First-principles data

HSE06 on r²SCAN geometries gives an O atom (bonded to 1 In and 2 Ga; 3.78 Å from the defect) at interstitial H (charge +1; as a hydroxyl; nearest metals Ga at 2.2 Å, Ga at 2.4 Å, Ga at 2.7 Å, Ga at 2.7 Å and Ga at 2.8 Å) in amorphous InGaO_x (In/Ga = 1/2) (remark: such values missed their lab check; a learned potential made the glass; includes a lasting rearrangement of the glass) a quadrupole coupling C_Q of ¹⁷O of 4.54 MHz.
DFT-r2SCAN predicts that an O atom (bonded to 3 In and 1 Zn at 2.03 to 2.34 Å) in amorphous In-Ga-Zn oxide (In:Ga:Zn = 1:3:6) (defect-free, quenched sample 7) (remark: such values missed their lab check; a learned potential made the glass) has a quadrupole coupling C_Q of ¹⁷O of 4.38 MHz and a field-gradient asymmetry η of 0.59.
DFT-r2SCAN predicts that an O atom (bonded to 2 In and 2 Ga; 3.35 Å from the defect) at an O vacancy holding one H (charge -1; as H on metal; the missing O was bonded to 1 In and 2 Ga; nearest metals Ga at 1.7 Å, In at 1.8 Å, Ga at 2.2 Å, Ga at 3.2 Å and Ga at 3.3 Å) in amorphous InGaO_x (In/Ga = 1/5) (remark: such values missed their lab check; a learned potential made the glass; metals trap two of the electrons, and in HSE06 such forms are almost never as stable as charge +1) has a quadrupole coupling C_Q of ¹⁷O of -1.59 MHz and a field-gradient asymmetry η of 0.87.
LAK on r²SCAN geometries gives an O atom (bonded to 1 In and 2 Ga; 3.46 Å from the defect) at an O vacancy with one H 2.1 Å away (charge -1; as H on metal; the missing O was bonded to 1 In and 2 Ga; the metals nearest to the vacant site are Ga at 1.4 Å, In at 1.7 Å, Ga at 2.5 Å, Ga at 3.4 Å and Ga at 3.4 Å) in amorphous InGaO_x (In/Ga = 1/1) (remark: such values missed their lab check; a learned potential made the glass; the structure isn't a minimum in HSE06; metals trap two of the electrons, and in HSE06 such forms are almost never as stable as charge +1) a quadrupole coupling C_Q of ¹⁷O of 5.91 MHz.
LAK on r²SCAN geometries gives an O atom (bonded to 3 Zn; to 1 Ga and 3 Zn without the defect; 3.31 Å from the defect) at interstitial H (charge -1; as a hydroxyl; nearest metals Ga at 2.3 Å, Zn at 2.6 Å, In at 2.7 Å, Ga at 2.8 Å and In at 2.8 Å) in amorphous In-Ga-Zn-O (In:Ga:Zn = 3:1:2) (remark: such values missed their lab check; a learned potential made the glass; it may ionize in a larger cell; metals trap two of the electrons, and in HSE06 such forms are almost never as stable as charge +1) a quadrupole coupling C_Q of ¹⁷O of -3.08 MHz.
HSE06 on r²SCAN geometries predicts that an O atom (bonded to 3 In at 2.02 to 2.12 Å) (the lower in coupling of 2 such) in In2O3 (amorphous) (defect-free quenched configuration #6) (remark: such values missed their lab check; a learned potential made the glass) has a quadrupole coupling C_Q of ¹⁷O of 5.60 MHz.
HSE06 on r²SCAN geometries gives an O atom (bonded to 1 In and 2 Ga; 3.04 Å from the defect) at an O vacancy holding one H (charge +1; as H on metal; the missing O was bonded to 2 In and 1 Ga; nearest metals Ga at 2.0 Å, In at 2.1 Å, In at 2.2 Å, In at 3.4 Å and In at 3.6 Å) in amorphous InGaO_x (In/Ga = 2/1) (remark: such values missed their lab check; a learned potential made the glass; includes a lasting rearrangement of the glass) a quadrupole coupling C_Q of ¹⁷O of 6.36 MHz.
DFT-r2SCAN predicts that an O atom (bonded to 2 In and 2 Zn; 3.07 Å from the defect) at an O vacancy (charge 0; the missing O was bonded to 1 Ga and 3 Zn; nearest metals Ga at 1.6 Å, Zn at 1.7 Å, Zn at 1.9 Å, Zn at 2.4 Å and Zn at 3.4 Å) in amorphous In-Ga-Zn oxide (In:Ga:Zn = 2:1:3) (remark: such values missed their lab check; a learned potential made the glass) has a quadrupole coupling C_Q of ¹⁷O of 2.50 MHz and a field-gradient asymmetry η of 0.50.
HSE06 on r²SCAN geometries gives an O atom (bonded to 2 In and 2 Zn; 3.25 Å from the defect) at an O vacancy (charge +2; the missing O was bonded to 3 In and 1 Zn; nearest metals In at 2.2 Å, Zn at 2.2 Å, In at 2.5 Å, In at 2.5 Å and Zn at 3.2 Å) in amorphous In-Zn oxide (In:Zn = 1:2) (remark: such values missed their lab check; a learned potential made the glass; includes a lasting rearrangement of the glass) a quadrupole coupling C_Q of ¹⁷O of -3.26 MHz.
HSE06 on r²SCAN geometries predicts that an O atom (bonded to 3 Ga at 1.87 to 1.95 Å) in amorphous Ga-Zn oxide (Ga:Zn = 5:1) (defect-free, quenched sample 5) (remark: such values missed their lab check; a learned potential made the glass) has a quadrupole coupling C_Q of ¹⁷O of 5.88 MHz.
DFT-r2SCAN predicts that an O atom (bonded to 2 In and 1 Ga at 1.82 to 2.15 Å) in amorphous InGaO_x (In/Ga = 3/1) (defect-free quenched configuration #7) (remark: such values missed their lab check; a learned potential made the glass; the sign means little, as η is near 1) has a quadrupole coupling C_Q of ¹⁷O of -3.46 MHz and a field-gradient asymmetry η of 1.
LAK on r²SCAN geometries gives an O atom (bonded to 1 Ga and 2 Zn; 2.72 Å from the defect) at an O vacancy holding one H (charge +1; as H on metal; the missing O was bonded to 2 Ga and 1 Zn; nearest metals Ga at 1.8 Å, Zn at 2.1 Å, Ga at 2.7 Å, Ga at 3.6 Å and Ga at 3.6 Å) in amorphous GaZnO_x (Ga/Zn = 2/1) (remark: such values missed their lab check; a learned potential made the glass) a quadrupole coupling C_Q of ¹⁷O of 5.15 MHz.
HSE06 on r²SCAN geometries predicts that an O atom (bonded to 2 In and 1 Ga; to 2 In and 2 Ga without the defect; 2.18 Å from the defect) at an O vacancy holding one H (charge -1; as H on metal; the missing O was bonded to 1 In, 1 Ga and 2 Zn; nearest metals Zn at 1.8 Å, Zn at 1.9 Å, Ga at 2.1 Å, In at 2.4 Å and In at 3.4 Å) in amorphous In-Ga-Zn oxide (In:Ga:Zn = 2:3:1) (remark: such values missed their lab check; a learned potential made the glass; metals trap two of the electrons, and in HSE06 such forms are almost never as stable as charge +1; the sign means little, as η is near 1) has a quadrupole coupling C_Q of ¹⁷O of -3.94 MHz.
DFT-r2SCAN predicts that an O atom (bonded to 1 Ga and 3 Zn at 1.88 to 2.13 Å) in amorphous Ga-Zn oxide (Ga:Zn = 1:2) (defect-free, quenched sample 3) (remark: such values missed their lab check; a learned potential made the glass) has a quadrupole coupling C_Q of ¹⁷O of -3.06 MHz and a field-gradient asymmetry η of 0.59.
DFT-r2SCAN gives an O atom (bonded to 2 In and 2 Zn; 3.93 Å from the defect) at an O vacancy with one H 2.0 Å away (charge -1; as H on metal; the missing O was bonded to 3 In and 1 Zn; the metals nearest to the vacant site are Zn at 1.5 Å, In at 2.0 Å, In at 2.3 Å, In at 2.8 Å and In at 3.0 Å) in amorphous InZnO_x (In/Zn = 1/1) (remark: such values missed their lab check; a learned potential made the glass; it may ionize in a larger cell; metals trap two of the electrons, and in HSE06 such forms are almost never as stable as charge +1) a quadrupole coupling C_Q of ¹⁷O of 2.70 MHz and a field-gradient asymmetry η of 0.63.
DFT-r2SCAN predicts that an O atom (bonded to 1 Ga and 2 Zn; 3.04 Å from the defect) at an O vacancy holding one H (charge -1; as H on metal; the missing O was bonded to 1 In and 2 Zn; nearest metals Zn at 1.6 Å, Zn at 1.8 Å, In at 1.8 Å, Zn at 2.8 Å and In at 2.9 Å) in amorphous In-Ga-Zn oxide (In:Ga:Zn = 1:1:4) (remark: such values missed their lab check; a learned potential made the glass; metals trap two of the electrons, and in HSE06 such forms are almost never as stable as charge +1) has a quadrupole coupling C_Q of ¹⁷O of 4.76 MHz and a field-gradient asymmetry η of 0.42.
DFT-r2SCAN predicts that an O atom (bonded to 4 In; 3.06 Å from the defect) at an O vacancy (charge 0; the missing O was bonded to 2 In, 1 Ga and 1 Zn; nearest metals In at 1.7 Å, In at 1.9 Å, Zn at 2.6 Å, Ga at 3.2 Å and Ga at 3.3 Å) in amorphous In-Ga-Zn oxide (In:Ga:Zn = 5:1:3) (remark: such values missed their lab check; a learned potential made the glass; the sign means little, as η is near 1) has a quadrupole coupling C_Q of ¹⁷O of 1.65 MHz and a field-gradient asymmetry η of 0.98.
HSE06 on r²SCAN geometries predicts that an O atom (bonded to 4 Zn at 1.92 to 2.12 Å) in amorphous GaZnO_x (Ga/Zn = 1/5) (defect-free quenched configuration #5) (remark: such values missed their lab check; a learned potential made the glass) has a quadrupole coupling C_Q of ¹⁷O of -1.81 MHz.
LAK on r²SCAN geometries predicts that an O atom (bonded to 3 Ga; 3.68 Å from the defect) at an O vacancy (charge +2; the missing O was bonded to 3 Ga; nearest metals Ga at 1.7 Å, Ga at 2.3 Å, Ga at 2.3 Å, Ga at 3.4 Å and Ga at 3.6 Å) in amorphous In-Ga-Zn oxide (In:Ga:Zn = 1:4:1) (remark: such values missed their lab check; a learned potential made the glass) has a quadrupole coupling C_Q of ¹⁷O of 3.39 MHz.
LAK on r²SCAN geometries predicts that an O atom (bonded to 3 Ga; 3.62 Å from the defect) at an O vacancy with one H 2.4 Å away (charge -1; as H on metal; the missing O was bonded to 4 Ga; the metals nearest to the vacant site are Ga at 1.2 Å, Ga at 1.5 Å, Ga at 3.2 Å, Ga at 3.4 Å and Ga at 3.4 Å) in Ga2O3 (amorphous) (remark: such values missed their lab check; a learned potential made the glass; metals trap two of the electrons) has a quadrupole coupling C_Q of ¹⁷O of 4.03 MHz.
LAK on r²SCAN geometries predicts that an O atom (neighbours Zn at 1.97 Å (which has 4 O), In at 2.10 Å (5 O), In at 2.10 Å (5 O), In at 2.38 Å (4 O); 2.32 Å from the defect) at an O vacancy holding two H (charge 0; as two H on metals; the missing O was bonded to 3 In; nearest metals In at 2.1 Å, In at 2.2 Å, In at 2.2 Å, In at 3.0 Å and In at 3.4 Å) in amorphous In-Ga-Zn oxide (In:Ga:Zn = 4:1:1) (remark: such values missed their lab check; a learned potential made the glass) has a quadrupole coupling C_Q of ¹⁷O of 3.04 MHz and a field-gradient asymmetry η of 0.59.
LAK on r²SCAN geometries gives an O atom (bonded to 2 Ga and 1 Zn; 3.18 Å from the defect) at an O vacancy (charge 0; the missing O was bonded to 1 Ga and 3 Zn; nearest metals Zn at 1.4 Å, Zn at 1.8 Å, Zn at 2.1 Å, Ga at 2.2 Å and Ga at 3.5 Å) in amorphous GaZnO_x (Ga/Zn = 1/1) (remark: such values missed their lab check; a learned potential made the glass) a quadrupole coupling C_Q of ¹⁷O of 4.85 MHz.
HSE06 on r²SCAN geometries predicts that an O atom (bonded to 3 In and 1 Zn; 2.85 Å from the defect) at an O vacancy (charge +2; the missing O was bonded to 1 In and 3 Zn; nearest metals Zn at 2.3 Å, In at 2.3 Å, Zn at 2.6 Å, Zn at 2.7 Å and Zn at 2.7 Å) in amorphous InZnO_x (In/Zn = 1/3) (remark: such values missed their lab check; a learned potential made the glass) has a quadrupole coupling C_Q of ¹⁷O of 3.53 MHz.
HSE06 on r²SCAN geometries gives an O atom (bonded to 1 In and 3 Zn; 3.29 Å from the defect) at an O vacancy holding one H (charge +1; as H on metal; the missing O was bonded to 1 In, 1 Ga and 1 Zn; nearest metals Ga at 1.9 Å, Zn at 2.2 Å, Zn at 2.7 Å, In at 3.0 Å and Ga at 3.7 Å) in amorphous In-Ga-Zn-O (In:Ga:Zn = 2:1:2) (remark: such values missed their lab check; a learned potential made the glass) a quadrupole coupling C_Q of ¹⁷O of -3.11 MHz.